Within transition-state theory on ωB97M-V//r2SCAN+rVV10, the reaction OH* + Si(OH)(OtBu)3 → C12H27O4Si* + H2O (Si(OH)(OtBu)3 = tris(tert-butoxy)(hydroxy)silane) on amorphous SiO$_{2}$ surface bearing 4.1 OH groups per nm² (1.45 nm² surface unit cell, gas-phase pressure of 10 Pa) (remark: not checked against measurements; one patch of a glass that a learned potential made; the slab has a lower form; with estimated vibrations) is found to have a −k$_{B}$ d ln k$_{des}$/d(1/T) of the gaseous product at 250 °C of 0.64 eV and a log10 of the rate coefficient for desorption of the gaseous product in s⁻¹ at 250 °C of 5.9.